MACE-MPA-0 (machine-learned potential) gives HfNiGe [P4/nmm, no. 129] a G_VRH of 68.81 GPa, an E_VRH of 178.8 GPa, a C11 of 220.5 GPa, a C12 of 88.53 GPa, a C13 of 125.2 GPa and a C33 of 224.0 GPa.
MACE-MPA-0 (machine-learned potential) predicts that OsNiF6 [R-3, no. 148] has a G_VRH of 31.66 GPa, an E_VRH of 71.67 GPa, a Poisson's ratio (Voigt–Reuss–Hill average) of 0.132, a speed of sound (longitudinal, polycrystalline) of 3.591 km/s, a transverse sound velocity v_t of the polycrystalline aggregate of 2.338 km/s and a θ_D from the mean sound velocity of 324.5 K.
SevenNet-0 (machine-learned potential) gives TiIr2 [Cmcm, no. 63] (remark: doubtful: it relaxed to a cell whose proportions differ from the given one's by over 8%) a G_VRH of 41.32 GPa, an E_VRH of 118.2 GPa, a Poisson's ratio (Voigt–Reuss–Hill average) of 0.430, a speed of sound (longitudinal, polycrystalline) of 4.553 km/s, a transverse sound velocity v_t of the polycrystalline aggregate of 1.592 km/s and a θ_D from the mean sound velocity of 220.1 K.
EAM (force field) predicts that PtNi8 [I4/mmm, no. 139] has a G_VRH of 80.72 GPa, an E_VRH of 212.7 GPa, a C11 of 326.1 GPa, a C12 of 92.22 GPa, a C13 of 164.4 GPa and a C33 of 256.3 GPa.
PET-OMat-S (machine-learned potential) gives Sc5BiSiSe3S2 [Cm, no. 8] a G_VRH of 26.42 GPa, an E_VRH of 69.34 GPa, a Poisson's ratio (Voigt–Reuss–Hill average) of 0.312, a speed of sound (longitudinal, polycrystalline) of 4.462 km/s, a transverse sound velocity v_t of the polycrystalline aggregate of 2.332 km/s and a θ_D from the mean sound velocity of 278.3 K.
EAM (force field) gives Fe4Ag3Pt2 [Imm2, no. 44] a G_VRH of 57.10 GPa, an E_VRH of 153.4 GPa, a Poisson's ratio (Voigt–Reuss–Hill average) of 0.343, a speed of sound (longitudinal, polycrystalline) of 4.377 km/s, a transverse sound velocity v_t of the polycrystalline aggregate of 2.138 km/s and a θ_D from the mean sound velocity of 297.8 K.
PBEsol predicts that Cs2KGaF6 [Fm-3m, no. 225] has a G_VRH of 18.84 GPa, an E_VRH of 48.62 GPa, a C11 of 73.27 GPa, a C12 of 21.43 GPa and a C44 of 15.18 GPa.
PBEsol predicts that CuAgP2N4 [I-4, no. 82] has a G_VRH of 84.72 GPa, an E_VRH of 223.6 GPa, a C11 of 293.3 GPa, a C12 of 144.5 GPa and a C13 of 170.5 GPa.
rigid-ion Morse (force field) predicts that ZnZrO3 [Pnma] has a G_VRH of 96.14 GPa, an E_VRH of 226.4 GPa, a Poisson's ratio (Voigt–Reuss–Hill average) of 0.177, a speed of sound (longitudinal, polycrystalline) of 6.448 km/s, a transverse sound velocity v_t of the polycrystalline aggregate of 4.038 km/s and a θ_D from the mean sound velocity of 586.2 K.
MACE-MPA-0 (machine-learned potential) gives ZrMnO4 [P2_1/c, no. 14] a G_VRH of 79.63 GPa, an E_VRH of 203.8 GPa, a Poisson's ratio (Voigt–Reuss–Hill average) of 0.280, a speed of sound (longitudinal, polycrystalline) of 7.195 km/s, a transverse sound velocity v_t of the polycrystalline aggregate of 3.980 km/s and a θ_D from the mean sound velocity of 583.7 K.
r²SCAN predicts that Cd2ZnC10N4O8H14Cl4 [P-1, no. 2] has a G_VRH of 7.86 GPa, an E_VRH of 20.86 GPa, a Poisson's ratio (Voigt–Reuss–Hill average) of 0.327, a speed of sound (longitudinal, polycrystalline) of 3.615 km/s and a transverse sound velocity v_t of the polycrystalline aggregate of 1.831 km/s.
PET-OMAD-S (machine-learned potential) predicts that SrPb2Te3 [P-3m1, no. 164] has a G_VRH of 20.86 GPa, an E_VRH of 52.88 GPa, a C11 of 64.40 GPa, a C12 of 18.28 GPa, a C13 of 30.81 GPa and a C33 of 52.81 GPa.
SevenNet-0 (machine-learned potential) gives Co3Ga2Al [I4/mmm] (I4/mmm order with 67% unlike pairs) a G_VRH of 62.92 GPa, an E_VRH of 169.7 GPa, an ω_max(Γ) of the simulation cell of 293.5 cm^-1, a relative energy vs. P4/mmm ordering of 4.551 meV atom⁻¹, a Poisson's ratio (Voigt–Reuss–Hill average) of 0.349 and a speed of sound (longitudinal, polycrystalline) of 5.815 km/s.
MACE-MPA-0 (machine-learned potential) gives Zr3Ni4Sb2As2 [I-42m] a G_VRH of 54.50 GPa, an E_VRH of 142.1 GPa, a C11 of 195.9 GPa, a C12 of 71.23 GPa, a C13 of 89.03 GPa and a C33 of 198.1 GPa.
GFN1-xTB (tight binding) gives NbW8 [I4/mmm] a G_VRH of 145.5 GPa, an E_VRH of 375.2 GPa, a C11 of 429.9 GPa, a C12 of 228.0 GPa, a C13 of 230.5 GPa and a C33 of 433.4 GPa.
MACE-MPA-0 (machine-learned potential) gives RbMg4PAs2 [P4/mmm, no. 123] a G_VRH of 14.43 GPa, an E_VRH of 36.06 GPa, a C11 of 66.80 GPa, a C12 of 16.49 GPa, a C13 of 8.07 GPa and a C33 of 32.58 GPa.